| formula | symmetry | case | method | atomic volume [A^3/atom] |
|---|---|---|---|---|
| PdPt3Y4 | P4/mmm, No. 123 | - | DFT (r2SCAN) | 21.2 |
| Cd3ZnSSe2Te | Cm, No. 8 | +3% uniaxial strain along [010] | Stillinger-Weber (force field) | 27.3 |
| Zn3HgCd2Te6 | P3m1, No. 156 | - | PET-OMat-S (machine-learned potential) | 33.0 |
| Al6CuTi | Fm-3m, No. 225 | - | SCAN | 15.1 |